At the r2SCAN meta-GGA level, RuB [P-6m2] shows an electronic DOS in a window of about ±0.2 eV centered on the Fermi energy of 0.261 states/eV per atom and a Fermi velocity averaged over the Fermi surface of 7.000 10⁵ m/s.
At the SOGGA level, Zr2Mo2CN3 [Imm2] shows an electronic DOS in a window of about ±0.2 eV centered on the Fermi energy of 0.449 states/eV per atom.
At the HISS+SOC level, LaRuZn4 [F-43m] shows an electronic DOS in a window of about ±0.2 eV centered on the Fermi energy of 0.282 states/eV per atom.
According to r²SCAN+rVV10, Mo3Mg [Pm-3n] (fixed Mo3Zn cell) has an electronic DOS in a window of about ±0.2 eV centered on the Fermi energy of 0.735 states/eV per atom.
At the r2SCAN meta-GGA level, TiRu2Ni [P4/mmm] shows an electronic DOS in a window of about ±0.2 eV centered on the Fermi energy of 0.932 states/eV per atom and a Fermi velocity averaged over the Fermi surface of 4.114 10⁵ m/s.
According to DFT (PBEsol), BaVMnP2 [I-4m2] (-1.5% (001) biaxial strain) (remark: doubtful) has an electronic DOS in a window of about ±0.2 eV centered on the Fermi energy of 0.584 states/eV per atom, a degree of spin polarisation around EF of -25.04 %, a maximum site-projected spin moment of 1.716 Bohr magnetons, a strain energy of 2.135 meV atom⁻¹ and an average in-plane normal stress (+ tensile, − compressive) of -1.053 GPa.
According to GAM, TmCuGe [P63mc] (+2.4% uniaxial strain along [11-20]) has an electronic DOS in a window of about ±0.2 eV centered on the Fermi energy of 5.549 states/eV per atom, a degree of spin polarisation around EF of -89.33 % and a maximum site-projected spin moment of 1.246 Bohr magnetons.
According to r2SCAN meta-GGA, Ca2CuGe2 [C2/m] (-1% uniaxial strain parallel to [100]) has an electronic DOS in a window of about ±0.2 eV centered on the Fermi energy of 0.303 states/eV per atom, a strain energy of 0.787 meV atom⁻¹ and an applied uniaxial stress (σ > 0 for tension) of -1.007 GPa.
According to r2SCAN meta-GGA, FeCo4Cu3 [Pmmm] has an electronic DOS in a window of about ±0.2 eV centered on the Fermi energy of 0.500 states/eV per atom, a degree of spin polarisation around EF of -57.90 % and a maximum site-projected spin moment of 3.092 Bohr magnetons.
At the rVV10 level, WRu2Al6 [Fmmm] shows an electronic DOS in a window of about ±0.2 eV centered on the Fermi energy of 0.742 states/eV per atom.
According to optB86b-vdW, NiPtSi2 [Pmn2_1] has an electronic DOS in a window of about ±0.2 eV centered on the Fermi energy of 0.264 states/eV per atom.
At the PBEsol+SOC level, Ti3Pt [Pm-3m] shows an electronic DOS in a window of about ±0.2 eV centered on the Fermi energy of 1.477 states/eV per atom.